Calculated properties

Rb₃SiH₇ (space group P4/mbm, tetragonal), in the unit cell of K₃SiH₇
functional: HSE06@PBE
calculated smallest direct gap: 3.905 eV

K₂AgAsSeS₃ (space group Cm, monoclinic)
functional: HSE06
calculated smallest direct gap: 1.996 eV
median energy of the optical transitions: 6.289 eV

Cd₄Mg₃S₆Se (space group R3m, rhombohedral)
functional: HSE06
calculated smallest direct gap: 2.155 eV

Lu₂S₃ (space group R3̄m, rhombohedral), (0001) in-plane biaxial strain of -1%
functional: MS1
calculated smallest direct gap: 3.004 eV